Within DFT-r2SCAN, amorphous NiWB (atomic ratio Ni:W:B = 50:10:40) (remark: a learned potential made the glass) is found to have a Kubo-Greenwood resistivity at 300 K of 182 μΩ cm.
amorphous W–Mo–Si (50 at.% W, 31 at.% Mo and 19 at.% Si) was studied in DFT-r2SCAN (remark: a learned potential made the glass), where its Kubo-Greenwood resistivity at 300 K equals 154 μΩ cm.
amorphous Mo–W–Ni–Si (38 at.% Mo, 18 at.% W, 13 at.% Ni and 31 at.% Si) was studied in DFT-r2SCAN (remark: a learned potential made the glass), where its Kubo-Greenwood resistivity at 300 K equals 184 μΩ cm.
Within DFT-r2SCAN, amorphous Cu64Y23Ti13 (remark: a learned potential made the glass) is found to have a Kubo-Greenwood resistivity at 300 K of 161 μΩ cm.
amorphous ZrCu (atomic ratio Zr:Cu = 50:50) was studied in DFT-r2SCAN (remark: a learned potential made the glass), where its Kubo-Greenwood resistivity at 300 K equals 169 μΩ cm.
amorphous Zr–W (73 at.% Zr and 27 at.% W) was studied in DFT-r2SCAN (remark: a learned potential made the glass), where its Kubo-Greenwood resistivity at 300 K equals 142 μΩ cm.
amorphous NiY (atomic ratio Ni:Y = 50:50) was studied in DFT-r2SCAN (remark: a learned potential made the glass), where its Kubo-Greenwood resistivity at 300 K equals 189 μΩ cm.
amorphous Ti–Ta–Zr–P (46 at.% Ti, 15 at.% Ta, 15 at.% Zr and 24 at.% P) was studied in DFT-r2SCAN (remark: a learned potential made the glass), where its Kubo-Greenwood resistivity at 300 K equals 201 μΩ cm.
Within DFT-r2SCAN, amorphous Cu–La (51 at.% Cu and 49 at.% La) (remark: a learned potential made the glass) is found to have a Kubo-Greenwood resistivity at 300 K of 141 μΩ cm.
amorphous Zr–Al–N (50 at.% Zr, 19 at.% Al and 31 at.% N) was studied in DFT-r2SCAN (remark: a learned potential made the glass), where its Kubo-Greenwood resistivity at 300 K equals 287 μΩ cm.
amorphous Mo70B30 was studied in DFT-r2SCAN (remark: a learned potential made the glass), where its Kubo-Greenwood resistivity at 300 K equals 136 μΩ cm.
Within DFT-r2SCAN, amorphous W72Ti28 (remark: a learned potential made the glass; some cells are partly ordered) is found to have a Kubo-Greenwood resistivity at 300 K of 143 μΩ cm.
Within DFT-r2SCAN, amorphous Cu–B–P (56 at.% Cu, 22 at.% B and 22 at.% P) (remark: a learned potential made the glass) is found to have a Kubo-Greenwood resistivity at 300 K of 286 μΩ cm.
amorphous Zr50N40Ir10 was studied in DFT-r2SCAN (remark: a learned potential made the glass), where its Kubo-Greenwood resistivity at 300 K equals 403 μΩ cm.
Within DFT-r2SCAN, amorphous W–Mo (64 at.% W and 36 at.% Mo) (remark: a learned potential made the glass; some cells are partly ordered) is found to have a Kubo-Greenwood resistivity at 300 K of 122 μΩ cm.
Within DFT-r2SCAN, amorphous W–Ni–B–P (40 at.% W, 25 at.% Ni, 10 at.% B and 25 at.% P) (remark: a learned potential made the glass) is found to have a Kubo-Greenwood resistivity at 300 K of 209 μΩ cm.
Within DFT-r2SCAN, amorphous W–Y–Al–P (51 at.% W, 20 at.% Y, 12 at.% Al and 17 at.% P) (remark: a learned potential made the glass; the alloy has partly unmixed) is found to have a Kubo-Greenwood resistivity at 300 K of 236 μΩ cm.